With DFT-r2SCAN, we obtain for InAl₃N₂As₂ (Cm) a mean distance from the In site to its first shell of neighbours of 2.193 Å.
With r2SCAN+rVV10, we obtain for CaMgIn₂I₆ (Pm) a mean distance from the In site to its first shell of neighbours of 3.615 Å.
With DFT-HSE06, we obtain for In₄N₂S₂Se (C2/m) a mean distance from the In site to its first shell of neighbours of 2.177 Å.
With HSE06+D3, we obtain for In₂Te₂BrI (Cm) a mean distance from the In site to its first shell of neighbours of 2.738 Å.